amorphous gallium zinc oxide with an atomic Ga:Zn ratio of 5:1, O atom (neighbours Ga at 1.86 Å (which has 5 O), Zn at 1.96 Å (5 O), Zn at 1.97 Å (4 O), Ga at 2.14 Å (5 O)), defect-free quenched configuration #1, spectral broadening 1 eV, measured ZnO peak used as the energy calibration standard / r2SCAN with a full core hole (remark: not checked against measurements; a learned potential made the glass) / O K-edge XAS peak cross-section (1st of 3 peaks): 1.22 Mb / O K-edge XAS intensity at the top of peak 2 of 3 (as a cross section): 0.88 Mb / O K-edge XANES intensity at the top of peak 3 of 3 (as a cross section): 0.77 Mb
wurtzite GaN [P63mc], Ge on Ga's site next to a vacancy of Ga, net spin 1 μB at charge -1 and 0 μB at charge -2 / r²SCAN (remark: such energies were too low in their lab check) / vertical photoluminescence energy for electron capture at charge -1: 0.42 eV / vertical photoionization energy for electron emission from charge state -2: 1.29 eV / vertical emission energy for radiative hole capture at charge state -2: 1.07 eV / vertical photoionization energy for hole emission from charge state -1: 1.94 eV